{"formula": "uncovered (111) face of iridium", "case": "band of the umbrella of CH3 bonded to N (mixed with the antisymmetric deformation of CH3 bonded to Si; 2 modes per cell) at the reacting site before the step SiMe3* → SiMe2* + Me* (earlier: SiMe3(NMe2) dissociates at its bond to NMe2), cell area 1.0 nm²", "xc": "r²SCAN+rVV10", "proportion of the band due to the named motion [%]": 71}
{"formula": "hydroxylated α-cristobalite SiO₂(101) (single silanols, 4.9 OH/nm²)", "case": "band of the rock of CH3 bonded to N (mixed with the antisymmetric deformation of CH3 bonded to N; the 2nd highest in wavenumber of 4 such; one mode per cell) at the reacting site after the step O-SiMe3* + SiH(NMe2)3 → O-SiH(NMe2)2* + SiMe3(NMe2) (earlier: SiMe3(NMe2) binds at O-H and loses NMe2 as HNMe2), cell area 1.6 nm²", "xc": "r²SCAN+rVV10", "remark": "the product may have lower forms", "proportion of the band due to the named motion [%]": 62}
{"formula": "hydroxylated α-Al2O3(0001), with 15.3 bridging OH per nm²", "case": "band of the bend of OH bonded to two Al and Hf (mixed with the bend of OH bonded to two Al; the higher in wavenumber of 2 such; one mode per cell) at the reacting site before the step O-H* + (O)2HfCl2* → (O)3HfCl* + HCl (earlier: HfCl4 binds at O-H and loses Cl as HCl, then the grafted group loses Cl as HCl to another O-H), 1.4 nm² cell", "xc": "r²SCAN+rVV10", "proportion of the band due to the named motion [%]": 67}
{"formula": "β-Si₃N₄(10-10) with surface densities of 4.5 nm⁻² for NH₂ and 4.5 nm⁻² for NH", "case": "band of the bend of NH bonded to Hf and Si (one mode per cell) at the reacting site after the step N-H* + Hf(NMe2)4 → N-Hf(NMe2)3* + HNMe2, cell area 1.3 nm²", "xc": "r²SCAN+rVV10", "remark": "the product may have lower forms", "proportion of the band due to the named motion [%]": 50}
{"formula": "Ru(0001), with a quarter layer of O in hcp hollows (2×2)", "case": "band of the rock of CH3 bonded to N (mixed with the antisymmetric N-C stretch of CH3 bonded to N; the 3rd highest in wavenumber of 3 such; 2 modes per cell) at the reacting site after the step SiMe3(NMe2) → SiMe3* + NMe2*, 1.0 nm² cell", "xc": "r²SCAN+rVV10", "remark": "the product may have lower forms", "proportion of the band due to the named motion [%]": 61}
{"formula": "otherwise hydrogen-terminated Si(110) surface", "case": "band of the Si-Si stretch of SiH2 bonded to two Si (mixed with the Si-Si stretch of SiH3 bonded to Si; motion of the slab's own bonds; one mode per cell) at the reacting site after the step Si2H6(g) → Si2H5* + H* (at two bonded surface atoms (bare Si and bare Si)), cell area 1.3 nm²", "xc": "r²SCAN+rVV10", "remark": "the product may have lower forms", "proportion of the band due to the named motion [%]": 47}
{"formula": "InGaZnO₄ (amorphous, surface OH: 6.9 nm⁻²)", "case": "band of the bend of OH bonded to Ga and In (mixed with the bend of OH bonded to two Zn; the 4th highest in wavenumber of 4 such; 2 modes per cell) at the reacting site before the step O-SiH2(NEt2)* + H2O → O-SiH2(OH)* + HNEt2 (earlier: SiH2(NEt2)2 binds at O-H and loses NEt2 as HNEt2), cell area 1.2 nm²", "xc": "r²SCAN+rVV10", "remark": "one small patch, and a learned potential made the glass", "proportion of the band due to the named motion [%]": 71}
{"formula": "hydroxylated monoclinic HfO₂(-111) slab carrying 2.3 bridging and 2.3 terminal OH groups per square nanometer", "case": "band of the torsion of OH bonded to Hf (mixed with the Hf-O stretch of OH bonded to Hf; one mode per cell) at the reacting site before the step O-H* + AlMe3 → O-AlMe2* + CH4, cell area 1.3 nm²", "xc": "r²SCAN+rVV10", "proportion of the band due to the named motion [%]": 62}
{"formula": "pristine Ge(001)(2×1)", "case": "band of the twist of SiH2 bonded to C and Ge (mixed with the rock of CH3 bonded to Si; one mode per cell) at the reacting site after the step SiH3CH3(g) → SiH2CH3* + H* (at the two atoms of one dimer (bare Ge and bare Ge)), cell area 2.6 nm²", "xc": "r²SCAN+rVV10", "remark": "the product may have lower forms", "proportion of the band due to the named motion [%]": 73}
{"formula": "uncovered (110) face of tungsten", "case": "band of the bend of CH bonded to two C and W (mixed with the C-C stretch of CH bonded to two C and W; the 4th highest in wavenumber of 7 such; 2 modes per cell) at the reacting site after the step aniline → NHPh* + H* (aniline dissociates at a bond to H), cell area 1.1 nm²", "xc": "r²SCAN+rVV10", "remark": "the product may have lower forms", "proportion of the band due to the named motion [%]": 51}
{"formula": "uncovered (110) face of molybdenum", "case": "band of the twist of CH2 bonded to two Mo and N (one mode per cell) at the reacting site after the step NMe2* → MeN=CH2* + H* (earlier: NMe2 is adsorbed alone), cell area 1.1 nm²", "xc": "r²SCAN+rVV10", "remark": "the product may have lower forms", "proportion of the band due to the named motion [%]": 49}